Simulation summary

Formula	Case	Functional	Remark	Result
hydroxylated m-HfO₂ ((-111)) with surface densities of 2.3 terminal OH, 2.3 bridging OH and 2.3 H₂O per nm²	reaction O-H* + Sn(NMe2)4 → O-Sn(NMe2)3* + HNMe2 (first ligand exchange), 1.31 nm² cell	r2SCAN+rVV10	-	QTAIM (Bader) charge of the reacting H atom at the transition state 0.57 e; QTAIM (Bader) charge of the reacting Sn atom at the transition state 2.24 e; QTAIM (Bader) charge of the reacting N atom at the transition state -1.18 e
AlN(10-10) passivated with one NH₂ group per top-layer Al and one H atom per top-layer N	reaction N-H* + Ti(OiPr)4 → N-Ti(OiPr)3* + iPrOH (first ligand exchange), 0.93 nm² cell	r2SCAN+rVV10	crowded by its periodic images; charges from the smooth valence density	Bader charge QB (reacting H, TS) 0.56 e; Bader charge QB (reacting Ti, TS) 2.25 e; Bader charge QB (reacting O, TS) -1.24 e
β-phase Si₃N₄(0001) at coverages of 6.0 NH₂ nm⁻² and 6.0 NH nm⁻²	reaction N-H* + BF3 → N-BF2* + HF (first ligand exchange), 1.50 nm² cell	r2SCAN+rVV10	charges from the smooth valence density	Bader charge QB (reacting H, TS) 0.67 e; Bader charge QB (reacting B, TS) 2.41 e; Bader charge QB (reacting F, TS) -0.79 e